First-principles data

r2SCAN+SOC predicts that the (111) cubic In₃Yb surface in Pm-3m, No. 221 (7.9 Å thick layer) has a vacuum work function of 3.80 eV.
DFT (r2SCAN) predicts that substitutional Bi on the Pb site (BiPb) (site 1 of 4) in monoclinic ordered PbS₀.₇₅Te₀.₂₅ in Pm, No. 6 (1-in-16 replacement) (remark: doubtful: it includes the strain energy of another functional's geometry) has a substitution energy E_sub of 1.24 eV.
OFR2 predicts that substitutional Cl on the S site (Cl_S) (4-fold site) in hexagonal V₃S₄ (trivanadium tetrasulfide) in P6₃/m, No. 176 (1-in-16 replacement) has an average DOS within approximately ±0.4 eV of the Fermi level of 0.493 states/eV per atom.
optPBE-vdW predicts that substitutional Sb on the Ge site (SbGe) (site 2 of 3) in orthorhombic TiGe₃O₈ in Pmmm, No. 47 (1-in-9 replacement) (remark: doubtful) has a M_tot per cell of 0.002 μB and a largest on-site spin moment of 0.000 μB.
MACE-MPA-0 (machine-learned potential) predicts that YbScBi4O8I2 in I4/mmm has an average volume per atom of 18.5 Å³ per atom.
DFT (PBEsol) gives substitutional Rh on the Si site (RhSi) in beta-lutetium disilicate (dopant: Rh, 16.7%) a theoretical HOMO-LUMO energy gap ΔEHL of 0.610 eV.
PET-OMAD-S (machine-learned potential) gives the (100) tetragonal ZnRhSr surface in P4/nmm, No. 129 (11.2 Å thick layer) a surface energy γ of 0.91 J m⁻².
r2SCAN+SOC predicts that trigonal RhTiAs in P31m, No. 157 has an average DOS within approximately ±0.4 eV of the Fermi level of 0.667 states/eV per atom.